DFT results

Task: estimate the r2SCAN+rVV10 result for the TaC/Al0.67Sc0.33N/TaC stack in short circuit ((0001)-oriented wurtzite film, C-terminated (111) electrodes) (thickness 8 cation layers, zigzag-chain ordering of the minority cation, B1-TaC strained to the film's in-plane lattice, single domain, abrupt interfaces, P pointing from the first layer to the last) (remark: not checked against measurements).
Answer: N(EF) in cation plane 1 0.037 per eV per cation, N(EF) in cation plane 2 0.0016 per eV per cation, N(EF) in cation plane 3 0.00023 per eV per cation, N(EF) in cation plane 4 2.6e-05 per eV per cation, N(EF) in cation plane 5 3e-05 per eV per cation and N(EF) in cation plane 6 0.00011 per eV per cation

Task: estimate the PBEsol on r2SCAN geometries result for slip by 1/2[1-10] on the (111) plane in NiSi2 [Fm-3m] (interplanar spacing 1.55 Å at the slip plane) (remark: not checked against measurements; the true top may lie between two points).
Answer: unstable stacking-fault energy, also relaxed sideways 799 mJ/m²